First-principles data

## reaction Ru(CH3)Cp(CO)2* → Ru(CH2)Cp(CO)2* + H* on Ru(0001) precovered with 6.3 CH3 per nm², surface cell area 1.59 nm²
optB88-vdW//rev-vdW-DF2 results
remark: the same calculation in rev-vdW-DF2 missed its lab check on clean surfaces' barriers; the barrier may be too high, as the path starts above the reactants' lowest state; the layer rearranges into a higher form than its reference, and a lower one may exist; the search may have missed a lower arrangement of the layer
change in transition-state energy from the clean surface, with both energies relative to the gas: 1.53 eV

## oxygen loss from adsorbed N2O (N2O* → N2* + O*) on the Ir(111) slab carrying 1.9 preadsorbed C5H4Me groups per nm², surface cell area 1.61 nm²
rev-vdW-DF2 results
remark: this method missed its lab check on clean surfaces' barriers; the clean surface's cell may differ in width
change in transition-state energy from the clean surface, with both energies relative to the gas: -0.30 eV

## reaction MoH2Cp2* → MoH2(Cp)* + (Cp)* on Mo(110) precovered with 1.1 (Cp) per nm², surface cell area 1.75 nm²
optB88-vdW//rev-vdW-DF2 results
remark: the same calculation in rev-vdW-DF2 missed its lab check on clean surfaces' barriers; the clean surface was searched harder than the layer
change in transition-state energy from the clean surface, with both energies relative to the gas: 0.19 eV

## the reaction Rh(cod)(Cp)* → Rh(Cp)* + cod* on Rh(211) precovered with 7.9 O per nm², 1.78 nm² cell, cod: 1,5-cyclooctadiene
RPBE//rev-vdW-DF2 results
remark: DFT didn't follow the whole path; the clean surface's value is doubtful; it binds differently on the clean surface; the top lies below the separated reactants or products
change in transition-state energy from the clean surface, with both energies relative to the gas: 1.15 eV